[HSE06 on r2SCAN geometries] amorphous indium gallium zinc oxide with an atomic ratio of In:Ga:Zn = 1:4:1, O atom (bonded to 2 In and 1 Ga; 3.76 Å from the defect) at an O vacancy (charge +2; the missing O was bonded to 2 Ga and 1 Zn; nearest metals Ga at 1.9 Å, Zn at 2.1 Å, Ga at 2.6 Å, Ga at 3.4 Å and Ga at 3.4 Å) (remark: such values missed their lab check; a learned potential made the glass; includes a lasting rearrangement of the glass): C_Q (e²qQ/h) of ¹⁷O = 5.54 MHz
[HSE06 on r2SCAN geometries] amorphous gallium zinc oxide with an atomic Ga:Zn ratio of 1:1, O atom (bonded to 2 Ga and 2 Zn; 2.79 Å from the defect) at an O vacancy holding two H (charge 0; as two H on metals; the missing O was bonded to 2 Ga and 1 Zn; nearest metals Ga at 1.8 Å, Ga at 2.1 Å, Zn at 2.1 Å, Ga at 3.5 Å and Zn at 3.7 Å) (remark: such values missed their lab check; a learned potential made the glass): C_Q (e²qQ/h) of ¹⁷O = -4.52 MHz
[r2SCAN with semicore states] amorphous In-Ga-Zn oxide (In:Ga:Zn = 2:3:1), O atom (bonded to 1 In, 1 Ga and 2 Zn at 1.97 to 2.28 Å), defect-free, quenched sample 6 (remark: such values missed their lab check; a learned potential made the glass): C_Q (e²qQ/h) of ¹⁷O = -2.93 MHz
[r²SCAN] amorphous gallium zinc oxide with an atomic Ga:Zn ratio of 2:1, O atom (bonded to 3 Ga; 2.88 Å from the defect) at interstitial H (charge -1; as H on metal; nearest metals Ga at 1.6 Å, Zn at 2.1 Å, Zn at 2.8 Å, Ga at 2.9 Å and Zn at 3.5 Å) (remark: such values missed their lab check; a learned potential made the glass; usually not the lowest form at this charge; includes a lasting rearrangement of the glass): C_Q (e²qQ/h) of ¹⁷O = 6.08 MHz, ηQ = 0.29
[LAK on r2SCAN geometries] amorphous In-Ga oxide (In:Ga = 1:2), O atom (bonded to 2 In and 2 Ga; 2.55 Å from the defect) at an O vacancy (charge +2; the missing O was bonded to 1 In and 2 Ga; nearest metals Ga at 2.1 Å, Ga at 2.4 Å, Ga at 2.8 Å, In at 3.2 Å and Ga at 3.4 Å) (remark: such values missed their lab check; a learned potential made the glass; includes a lasting rearrangement of the glass): C_Q (e²qQ/h) of ¹⁷O = -3.42 MHz
[HSE06 on r2SCAN geometries] amorphous indium gallium zinc oxide with an atomic ratio of In:Ga:Zn = 3:2:1, O atom (bonded to 1 In and 2 Ga; 3.08 Å from the defect) at an O vacancy holding two H (charge +2; as one H on metal and a hydroxyl; the missing O was bonded to 1 In, 1 Ga and 1 Zn; nearest metals Zn at 1.9 Å, Ga at 1.9 Å, In at 2.3 Å, Ga at 3.3 Å and In at 3.7 Å) (remark: such values missed their lab check; a learned potential made the glass): C_Q (e²qQ/h) of ¹⁷O = 5.37 MHz
[HSE06 on r2SCAN geometries] a-InGaZnO4 obtained at a quenching rate of 3 K ps⁻¹, O atom (bonded to 2 In, 1 Ga and 1 Zn; 3.85 Å from the defect) at an O vacancy with one H 2.4 Å away (charge -1; as H on metal; the missing O was bonded to 2 Ga and 1 Zn; the metals nearest to the vacant site are Zn at 1.4 Å, Ga at 1.4 Å, Ga at 2.0 Å, Zn at 3.4 Å and Zn at 3.7 Å) (remark: such values missed their lab check; a learned potential made the glass; it may ionize in a larger cell; metals trap two of the electrons, and in HSE06 such forms are almost never as stable as charge +1): C_Q (e²qQ/h) of ¹⁷O = 1.93 MHz
[HSE06 on r2SCAN geometries] amorphous gallium zinc oxide with an atomic Ga:Zn ratio of 1:2, O atom (bonded to 5 Zn; to 4 Zn without the defect; 3.20 Å from the defect) at interstitial H (charge +1; as a hydroxyl; nearest metals Zn at 2.4 Å, Zn at 2.5 Å, Ga at 2.6 Å, Zn at 2.7 Å and Ga at 3.4 Å) (remark: such values missed their lab check; a learned potential made the glass; includes a lasting rearrangement of the glass): C_Q (e²qQ/h) of ¹⁷O = 1.76 MHz
[LAK on r2SCAN geometries] amorphous In-Ga-Zn oxide (In:Ga:Zn = 5:1:3), O atom (bonded to 3 In and 1 Zn; 2.96 Å from the defect) (the lower in coupling of 2 such) at an O vacancy with one H 3.8 Å away (charge -1; as H on metal; the missing O was bonded to 1 Ga and 2 Zn; the metals nearest to the vacant site are In at 1.6 Å, In at 1.8 Å, Zn at 1.9 Å, Zn at 3.5 Å and In at 3.6 Å) (remark: such values missed their lab check; a learned potential made the glass; it may ionize in a larger cell; metals trap two of the electrons, and in HSE06 such forms are almost never as stable as charge +1): C_Q (e²qQ/h) of ¹⁷O = 0.76 MHz
[HSE06 on r2SCAN geometries] amorphous indium gallium oxide with an atomic In:Ga ratio of 1:5, O atom (bonded to 1 In and 2 Ga; 3.63 Å from the defect) at an O vacancy holding one H (charge -1; as H on metal; the missing O was bonded to 1 In and 2 Ga; nearest metals Ga at 1.3 Å, Ga at 1.8 Å, In at 2.4 Å, Ga at 3.1 Å and Ga at 3.6 Å) (remark: such values missed their lab check; a learned potential made the glass; the structure isn't a minimum in HSE06; it may ionize in a larger cell; metals trap two of the electrons, and in HSE06 such forms are almost never as stable as charge +1): C_Q (e²qQ/h) of ¹⁷O = 4.98 MHz
[LAK on r2SCAN geometries] amorphous indium gallium zinc oxide with an atomic ratio of In:Ga:Zn = 10:1:1, O atom (bonded to 3 In and 1 Ga; 2.79 Å from the defect) at an O vacancy (charge 0; the missing O was bonded to 2 Ga and 1 Zn; nearest metals Ga at 1.5 Å, Ga at 1.7 Å, Zn at 2.1 Å, Ga at 3.2 Å and In at 3.5 Å) (remark: such values missed their lab check; a learned potential made the glass; it may ionize in a larger cell): C_Q (e²qQ/h) of ¹⁷O = -2.14 MHz
[HSE06 on r2SCAN geometries] amorphous indium zinc oxide with an atomic In:Zn ratio of 1:5, O atom (neighbours Zn at 1.99 Å (which has 4 O), Zn at 2.00 Å (4 O), In at 2.09 Å (4 O), In at 2.23 Å (5 O); 2.73 Å from the defect) at interstitial H (charge -1; as H on metal; nearest metals In at 1.8 Å, Zn at 2.7 Å, In at 2.8 Å, Zn at 2.9 Å and Zn at 2.9 Å) (remark: such values missed their lab check; a learned potential made the glass; usually not the lowest form at this charge; includes a lasting rearrangement of the glass): C_Q (e²qQ/h) of ¹⁷O = 3.21 MHz, ηQ = 0.38
[LAK on r2SCAN geometries] amorphous In-Zn oxide (In:Zn = 1:2), O atom (bonded to 1 In and 3 Zn; 3.25 Å from the defect) at interstitial H (charge +1; as a hydroxyl; nearest metals Zn at 2.3 Å, Zn at 2.4 Å, Zn at 2.6 Å, Zn at 2.6 Å and Zn at 2.6 Å) (remark: such values missed their lab check; a learned potential made the glass; the sign means little, as η is near 1): C_Q (e²qQ/h) of ¹⁷O = -1.25 MHz
[HSE06 on r2SCAN geometries] amorphous indium gallium zinc oxide with an atomic ratio of In:Ga:Zn = 2:1:2, O atom (bonded to 2 In and 1 Ga; to 1 In, 1 Ga and 1 Zn without the defect; 1.96 Å from the defect) at an O vacancy holding one H (charge +1; as H on metal; the missing O was bonded to 2 In and 1 Ga; nearest metals In at 2.0 Å, Ga at 2.0 Å, In at 2.1 Å, Ga at 3.2 Å and Zn at 3.6 Å) (remark: such values missed their lab check; a learned potential made the glass; includes a lasting rearrangement of the glass): C_Q (e²qQ/h) of ¹⁷O = 4.96 MHz
[HSE06 on r2SCAN geometries] amorphous Ga-Zn oxide (Ga:Zn = 5:1), O atom (bonded to 3 Ga; 2.21 Å from the defect) at an O vacancy (charge +2; the missing O was bonded to 4 Ga; nearest metals Ga at 2.0 Å, Ga at 2.1 Å, Ga at 2.3 Å, Ga at 2.4 Å and Ga at 3.6 Å) (remark: such values missed their lab check; a learned potential made the glass): C_Q (e²qQ/h) of ¹⁷O = 6.74 MHz
[LAK on r2SCAN geometries] amorphous form of Ga2O3, O atom (bonded to 4 Ga at 1.85 to 2.16 Å), defect-free, melt-quenched sample 5 (remark: such values missed their lab check; a learned potential made the glass; the sign means little, as η is near 1): C_Q (e²qQ/h) of ¹⁷O = 2.21 MHz
[r²SCAN] amorphous indium zinc oxide with an atomic In:Zn ratio of 2:1, O atom (bonded to 4 In; 3.55 Å from the defect) at an O vacancy holding two H (charge 0; as two H on metals; the missing O was bonded to 2 In and 2 Zn; nearest metals Zn at 2.1 Å, In at 2.3 Å, In at 2.5 Å, In at 3.0 Å and Zn at 3.3 Å) (remark: such values missed their lab check; a learned potential made the glass; includes a lasting rearrangement of the glass; the sign means little, as η is near 1): C_Q (e²qQ/h) of ¹⁷O = -1.16 MHz, ηQ = 0.98
[HSE06 on r2SCAN geometries] amorphous indium gallium oxide with an atomic In:Ga ratio of 3:1, O atom (bonded to 2 In and 1 Ga; 3.28 Å from the defect) at an O vacancy with one H 3.2 Å away (charge -1; as H on metal; the missing O was bonded to 4 In; the metals nearest to the vacant site are In at 1.8 Å, In at 1.8 Å, In at 2.4 Å, In at 3.8 Å and In at 3.8 Å) (remark: such values missed their lab check; a learned potential made the glass; metals trap two of the electrons, and in HSE06 such forms are almost never as stable as charge +1): C_Q (e²qQ/h) of ¹⁷O = 5.18 MHz
[r²SCAN] amorphous indium gallium oxide with an atomic In:Ga ratio of 1:1, O atom (bonded to 1 In and 2 Ga; 2.91 Å from the defect) at an O vacancy with one H 2.1 Å away (charge -1; as H on metal; the missing O was bonded to 3 Ga; the metals nearest to the vacant site are Ga at 1.7 Å, In at 1.7 Å, Ga at 2.7 Å, Ga at 3.3 Å and Ga at 3.4 Å) (remark: such values missed their lab check; a learned potential made the glass; metals trap two of the electrons, and in HSE06 such forms are almost never as stable as charge +1; includes a lasting rearrangement of the glass): C_Q (e²qQ/h) of ¹⁷O = 5.49 MHz, ηQ = 0.28